Simulation summary

## Sr3Zn4Ge2 [C2/m]
r²SCAN results
compression modulus: 46 GPa